r²SCAN gives neutral interstitial oxygen in trigonal C₃Ge₂Pb (space group P3m1) (pure-element reservoirs, 24-atom supercell) a defect formation energy of -1.41 eV.
r²SCAN predicts that a neutral H vacancy in Mg2H2O3 (space group P-3m1) (28-atom cell, from the pure elements) (remark: doubtful: it includes the strain energy of another functional's geometry) has a defect formation energy of 2.73 eV.
r²SCAN predicts that neutral interstitial fluorine in rhombohedral ordered Ge₀.₂₅Si₀.₇₅ (space group R3m) (silicon-rich, 32 atoms/cell) (remark: doubtful: it includes the strain energy of another functional's geometry) has a defect formation energy of -1.34 eV.
SevenNet-0 (machine-learned potential) gives a neutral tellurium-site vacancy (site 1 of 3) in trigonal ordered MoSe₀.₅Te₁.₅ (space group P3m1) (pure-element reservoirs, 24-atom supercell) (remark: doubtful: it includes the strain energy of another functional's geometry) a defect formation energy of 2.00 eV.
PET-MAD-S 1.6 (machine-learned potential) gives a neutral tellurium-site vacancy (site 3 of 3) in trigonal Nb₂Se₅Te₃W₂ (space group P3m1) (pure-element reservoirs, 36-atom supercell) (remark: doubtful: it includes the strain energy of another functional's geometry) a defect formation energy of 2.67 eV.
LDA predicts that a neutral S-on-Te antisite in Cd2TeS (space group P-4m2) (32-atom cell, from the pure elements) (remark: doubtful: it includes the strain energy of another functional's geometry) has a defect formation energy of -0.66 eV.
MACE-MPA-0 (machine-learned potential) gives a neutral oxygen-site vacancy (site 5 of 5) in orthorhombic K₂NbO₆Sb (space group Pmm2) (pure-element reservoirs, 40-atom supercell) a defect formation energy of 2.54 eV.
LDA gives neutral antisite magnesium on the lithium sublattice in hexagonal LiMg₇ (space group P6̄m2) (Li-rich chemical potentials, 48 atoms per supercell, biaxial ε_∥ = +0.5% in (0001)) (remark: doubtful: it includes the strain energy of another functional's geometry) a defect formation energy of 0.09 eV.
r²SCAN predicts that a neutral C vacancy in Nb2CN (space group R-3m) (28-atom cell, from the pure elements) has a defect formation energy of 1.20 eV.
GGA-PBE gives neutral interstitial lithium in trigonal Mg₂GeO₄ (magnesium orthogermanate) (space group P3̄m1) (pure-element reservoirs, 28-atom supercell) a defect formation energy of 0.17 eV.
LAK gives neutral interstitial strontium in EuGe2-type strontium digermanide (germanium-rich, 27 atoms/cell) (remark: doubtful: it includes the strain energy of another functional's geometry) a defect formation energy of 6.03 eV.
LAK gives neutral antisite antimony on the platinum sublattice in half-Heusler MgPtSb (pure-element reservoirs, 24-atom supercell) (remark: doubtful: it includes the strain energy of another functional's geometry) a defect formation energy of 2.89 eV.
GGA-PBE gives neutral antisite platinum on the germanium sublattice in orthorhombic GePdPtSi (space group Pmn2₁) (pure-element reservoirs, 32-atom supercell) (remark: doubtful: it includes the strain energy of another functional's geometry) a defect formation energy of 0.36 eV.
GGA-PBE predicts that a neutral carbon-site vacancy in tetragonal CHf₃N₃Zr (space group I4mm) (pure-element reservoirs, 32-atom supercell) has a defect formation energy of 2.04 eV.
LDA predicts that a neutral silicon-site vacancy (site 2 of 3) in monoclinic ordered Si₀.₅Ge₀.₅ (space group C2/m) (silicon-rich, 36 atoms/cell) (remark: doubtful: it includes the strain energy of another functional's geometry) has a defect formation energy of 3.41 eV.
SevenNet-l3i5+D3(BJ) (machine-learned potential) predicts that a neutral sulfur-site vacancy (site 1 of 4) in orthorhombic ordered W₀.₂₅Mo₀.₇₅S₂ (space group Pmm2) (pure-element reservoirs, 24-atom supercell) has a defect formation energy of 3.23 eV.
PET-OMat-S (machine-learned potential) predicts that a neutral Zn vacancy (next to 4 Se) in Zn2SeTe (space group P3m1) (32-atom cell, from the pure elements) has a defect formation energy of 2.62 eV.
revTPSS gives neutral antisite silicon on the germanium sublattice (4-fold site) in monoclinic Ge₄N₈SiSn (space group C2/m) (pure-element reservoirs, 28-atom supercell) (remark: doubtful: it includes the strain energy of another functional's geometry) a defect formation energy of -1.71 eV.
r²SCAN gives a neutral Se interstitial in Ba3SSe2 (space group P-6m2) (36-atom cell, from the pure elements) (remark: doubtful: it includes the strain energy of another functional's geometry) a defect formation energy of 0.53 eV.
PBE+D3(BJ) gives neutral antisite selenium on the sulfur sublattice (site 4 of 6) in trigonal Mo₃S₆Se₂W (space group P3m1) (pure-element reservoirs, 36-atom supercell) a defect formation energy of 0.59 eV.
GGA-PBEsol predicts that a neutral aluminum-site vacancy (site 2 of 3) in rhombohedral Al₅InN₆ (space group R3) (pure-element reservoirs, 24-atom supercell) has a defect formation energy of 9.54 eV.
LDA predicts that a neutral Al vacancy in B2 NiAl (space group Pm-3m) (32-atom cell, Ni-rich) (remark: doubtful: it includes the strain energy of another functional's geometry) has a defect formation energy of 1.67 eV.
GGA-PBEsol predicts that neutral interstitial carbon in trigonal CNNbTa (space group P3m1) (pure-element reservoirs, 36-atom supercell) has a defect formation energy of 0.63 eV.
PET-MAD-S 1.6 (machine-learned potential) predicts that a neutral Ge vacancy (site 5 of 6) in SnGe3 (space group P3m1) (32-atom cell, Ge-rich) (remark: doubtful: a label or description may not fit the structure that was computed) has a defect formation energy of 2.27 eV.